Simulation summary

DFT (LDA) run on Ag4ZnCdGe2Se6Te2 (Pm) (remark: doubtful: it includes the strain energy of another functional's geometry) finished: E_f = -0.1 eV atom⁻¹
SevenNet-0 (machine-learned potential) run on Ag5Cu4 (P-3m1) finished: c44 = 21.98 GPa, VRH Poisson's ratio = 0.386, v_L (polycrystal) = 3.833 km/s, transverse sound velocity v_t of the polycrystalline aggregate = 1.654 km/s, elastic-constant Debye temperature T_D = 222.8 K
DFT-r2SCAN run on Sc6Si2C (Fm-3m), (111) surface, 20.0 Å film finished: average DOS within approximately ±0.2 eV of the Fermi level = 1.002 states/eV per atom
HSEsol run on trigonal La2GdO3 (P-3m1, no. 164), (10-10) surface, 9.2 Å slab finished: calculated bandgap = 0.0 eV